Simulation summary

[DFT-r2SCAN] K2OsO2(OH)4 [I4/mmm]: cohesive energy with spin-orbit coupling = 3.85 eV/atom
[DFT-r2SCAN] monoclinic iridium dinitride (IrN2) [P21/c, #14]: cohesive energy with spin-orbit coupling = 5.01 eV/atom
[r2SCAN+rVV10] monoclinic OsC3O3Cl2 [C2/m, #12]: cohesive energy with spin-orbit coupling = 5.59 eV/atom
[DFT-r2SCAN] monoclinic KPt3AlO8 [Cm, #8]: cohesive energy with spin-orbit coupling = 4.63 eV/atom
[DFT-r2SCAN] tetragonal LaIrSi [P4/nmm, #129]: cohesive energy with spin-orbit coupling = 5.97 eV/atom
[DFT-r2SCAN] monoclinic zinc tungsten oxide (ZnWO4) [P21/c, #14]: cohesive energy with spin-orbit coupling = 5.43 eV/atom
[DFT-r2SCAN] triclinic IrSi3P3 [P1, #1]: cohesive energy with spin-orbit coupling = 4.77 eV/atom
[DFT-r2SCAN] hexagonal Hf3Zr3CoAl2 [P-62m, #189]: cohesive energy with spin-orbit coupling = 5.54 eV/atom
[DFT-r2SCAN] monoclinic LaWBO6 [P21, #4]: cohesive energy with spin-orbit coupling = 6.76 eV/atom
[DFT-r2SCAN] CaTa2O6 [P-31m]: cohesive energy with spin-orbit coupling = 7.04 eV/atom
[DFT-r2SCAN] monoclinic CuIrS2 [P2/m, #10]: cohesive energy with spin-orbit coupling = 4.38 eV/atom
[DFT-r2SCAN] monoclinic CuScW2O8 [C2/c, #15]: cohesive energy with spin-orbit coupling = 6.24 eV/atom